Computed values

[r2SCAN] Li2InGaS4 (I-4, No. 82), Sn-on-In substitution (SnIn), 1 out of 4: total spin moment ms of the cell = 1 Bohr magnetons, largest local magnetic moment (spin contribution) = 0.195 Bohr magnetons
[PBEsol+D3] Cd2HgS3 (Cm, No. 8), Cu-on-Cd substitution (CuCd) (site 4 of 4), 1 out of 12 (remark: doubtful): total spin moment ms of the cell = 0.245 Bohr magnetons, largest local magnetic moment (spin contribution) = 0.078 Bohr magnetons
[r2SCAN] zircon GdVO4, Cd-on-Gd substitution (Cd_Gd), 1 out of 6: total spin moment ms of the cell = 34 Bohr magnetons, largest local magnetic moment (spin contribution) = 6.876 Bohr magnetons
[LDA] 24R-SiC, Pd-on-Si substitution (PdSi) (site 6 of 8), 12.5% Pd doping (remark: doubtful): total spin moment ms of the cell = 0.272 Bohr magnetons, largest local magnetic moment (spin contribution) = 0.063 Bohr magnetons